crystal, symmetry, case, method, electron work function [eV]
BiIrO4(001), "P21/c, No. 14", 7.3 Å film, vdW-DF-cx, 5.2